DFT results

beta-Si3N4, point defect Tc(Si), charge +2, spin 1/2, about Cs symmetry, nucleus: N with 2 Si at 1.78 to 1.79 Å and 1 Tc at 1.83 Å, 1.83 Å from the atom with the most spin | HSE06 | ¹⁴N principal hyperfine coupling constant (smallest in magnitude): 0.68 MHz | ¹⁴N principal hyperfine coupling constant (middle by magnitude): -4.79 MHz | largest-magnitude principal value of the ¹⁴N hyperfine tensor: -7.56 MHz | core spin-polarisation contribution to the ¹⁴N Fermi contact term: 0.33 MHz
Al2Ti (Cmmm), interstitial O next to a vacancy of Ti, with the a axis shorter than b | RPBE + defect scattering theory (remark: not checked against measurements) | direction-averaged residual resistivity per atomic percent in the dilute limit: 58.8 μΩ cm per at.%
rhombohedral LaAlO3 (R-3c, #167), (N(O) + N(O)) complex, charge +1, C1 symmetry, atom: one of the defect's two N, with 1 N, 2 Al and 4 La as neighbours | r2SCAN | largest eigenvalue of the on-site force-constant matrix (all other atoms held fixed): 31.2 eV/Å² | second-largest eigenvalue of the single-atom Hessian (all other atoms frozen): 17.0 eV/Å² | smallest eigenvalue of the on-site force-constant matrix with all other atoms held fixed: 8.50 eV/Å²
bilayer of GaSe-type GaInS2 (S-Ga-In-S from the bottom) on SnS2 sliding from AbC AccA to AbC BaaB stacking, sites lettered from the bottom, anions in capitals, strained to a common lattice | r²SCAN+rVV10 (remark: not checked against measurements) | lattice constant: 3.682 Å | SnS2 layer biaxial strain: 0.74 % | biaxial strain of the GaSe-type GaInS2 (S-Ga-In-S from the bottom) layer: -0.74 % | magnitude of the electrostatic potential step across a lone GaSe-type GaInS2 layer on this lattice: 0.437 V | change in the electrostatic potential step (top vacuum minus bottom vacuum): -40.7 mV | switchable 2D polarisation (half the magnitude of the change in vertical dipole per unit area): 0.180 pC/m
cleavage of Si3H8* into SiH3SiHSiH3* + H* on a δ-Ni2Si(100) slab (cell axes b < a < c) terminated by Ni and pre-covered by 5.7 Cl per nm², 1.05 nm² cell | harmonic transition-state theory on r²SCAN+rVV10//rev-vdW-DF2 (remark: the same calculation in rev-vdW-DF2 missed its lab check on clean surfaces' barriers; an adsorbed state may be short-lived; it may split as it lands) | log10 of the forward rate coefficient in s⁻¹ at 200 °C: 10.4 | log10 of the forward rate coefficient in s⁻¹ at 300 °C: 10.7 | log10 of the forward rate coefficient in s⁻¹ at 400 °C: 11.0
amorphous In-Zn-O with In:Zn = 1:1, Zn atom (bonded to 4 O; 3.64 Å from the defect) at an O vacancy holding one H (charge -1; as H on metal; the missing O was bonded to 1 In and 2 Zn; nearest metals Zn at 1.7 Å, Zn at 1.9 Å, In at 2.1 Å, Zn at 3.3 Å and Zn at 3.5 Å) | r2SCAN (remark: not checked against measurements; a learned potential made the glass; it may ionize in a larger cell; metals trap two of the electrons, and in HSE06 such forms are almost never as stable as charge +1; without the cell's charged background, about 0.2 eV higher per unit of positive charge; with the core hole its sign may differ) | Zn 1s BE shift (initial state only) vs. mean Zn BE of the defect-free film: 0.18 eV | Zn 1s binding energy shift in the initial-state approximation, relative to the same atom without the defect: 0.07 eV
(11-20) 4H-SiC with a nitrided SiO2 dielectric, C atom (bonded to 1 C at 1.63 Å and 3 Si at 1.91 to 1.95 Å; bonded to the added C; 3.6 Å into the 4H-SiC from the interface) at C on Si's site (charge 0; 2.3 Å into the 4H-SiC from the interface) in a stack | HSE06 (remark: one small model of the interface) | ground-state intrinsic atomic orbital (IAO) charge on the carbon atom: -0.76 e
cubic Sc2O3 (Ia-3, #206), (Al(Sc) + V(Sc)) complex, charge 0, C1 symmetry | HSE06 at r²SCAN's lattice | average distance between the defect Al atom and 2 neighboring O atoms: 1.815 Å | bond length r(O–O) in the defect center: 1.306 Å
A-La2O3, (Si(La) + Zr(La)) complex, charge +1, spin 1/2, about Cs symmetry, nucleus: La with 7 O at 2.37 to 2.65 Å, 3.6 Å from the atom with the most spin, mean of 2 alike | r²SCAN on HSE06 geometries (remark: this charge is never the stable one) | spin density integrated over the atom's Voronoi cell: 0.042 electrons
amorphous Ga-Zn-O with Ga:Zn = 2:1, Ga atom (bonded to 5 O; to 4 O without the defect; 3.35 Å from the defect) at interstitial H (charge -1; as H on metal; nearest metals Ga at 1.6 Å, Zn at 1.8 Å, Zn at 3.0 Å, Ga at 3.4 Å and Ga at 3.4 Å) | LAK on r²SCAN geometries (remark: such values missed their lab check; a learned potential made the glass; usually not the lowest form at this charge) | quadrupole interaction constant C_Q of the ⁷¹Ga nucleus: 12.0 MHz
amorphous In-Ga-O with In:Ga = 1:5, O atom (bonded to 4 Ga; 3.94 Å from the defect) at an O vacancy holding two H (charge +2; as one H on metal and a hydroxyl; the missing O was bonded to 3 Ga; nearest metals Ga at 1.8 Å, Ga at 2.1 Å, Ga at 2.1 Å, Ga at 3.1 Å and Ga at 3.6 Å) | HSE06 on r²SCAN geometries (remark: such values missed their lab check; a learned potential made the glass) | ¹⁷O quadrupole coupling C_Q (eQV_zz/h): -3.23 MHz
SiH3-SiH3 silicon cluster model with its Si-Si bond oxidized by HO2⁻ in aqueous solution, 1 further explicit water, etchant at 1 mol/L, multistep oxidation | ωB97M-V/C-PCM//B3LYP-D4 (remark: this method missed its lab check; with so few waters the separated reactants lie too high, so the etchant seems too reactive) | ΔG_RC relative to isolated reactants (T = 25 °C): 18.3 kJ mol⁻¹ | free energy ΔG_int at 25 °C of the reaction intermediate prior to bond scission relative to the free reactants: -5.9 kJ mol⁻¹ | Gibbs free energy of TS2 (Si–O bond formation, Si–Si and O–O bond cleavage) relative to the separated reactants at 25 °C: 20.6 kJ mol⁻¹ | Gibbs free energy of the product complex relative to the separated reactants at 25 °C: -522.4 kJ mol⁻¹